Simulation summary

| Compound | Symmetry | Method | Volume [Å³/atom] |
|---|---|---|---|
| Cr2InSi | P1, triclinic | DFT-r2SCAN | 16.2 |
| Hf6Ge | I4/mcm, tetragonal | DFT-r2SCAN | 21.4 |
| Ba2La2NiAs4 | P21/c, monoclinic | DFT-r2SCAN | 29.7 |
| NbTeF2 | Cmcm, orthorhombic | r2SCAN+rVV10 | 17.3 |